Computed values

Formula & Space group & System & Functional & Remark & Calculated band gap E_g [eV] \\
\hline
ordered AgSbTe1.5Se0.5 & I4/mmm & - & DFT-LDA & - & 0.00 \\
FeAlF5(1 0 0) surface & Immm & 7.2 Å thin film & RPBE & - & 0.23 \\
Sn2Ge2S5Se3 & Cm & - & SCAN & doubtful: the gap is so narrow that the bands may be crossed or inverted & 0.11 \\
HfSnSiGeO8 & Imm2 & - & HSE06@PBE & - & 3.81 \\